Antisite C on the Si sublattice next to a vacancy on the Si sublattice in 4H-SiC (4H polytype, charge -3, spin 1/2, on the hexagonal site of Si and the quasi-cubic site of Si, about Cs symmetry, nucleus: C with 4 Si at 1.87 to 1.91 Å, 2.91 Å from the atom with the most spin, mean of 2 alike) was studied in HSE06, where its isotropic ¹³C hyperfine coupling constant equals 22.4 MHz, its axial component b of the carbon-13 hyperfine tensor (A∥ = a + 2b) equals 3.41 MHz, its spin-up minus spin-down electron count in the atom's Voronoi cell equals 0.033 electrons, its s-projected spin magnetization within the atom's PAW sphere equals 0.004 electrons and its spin-up minus spin-down p occupation in the atom's PAW sphere equals 0.017 electrons.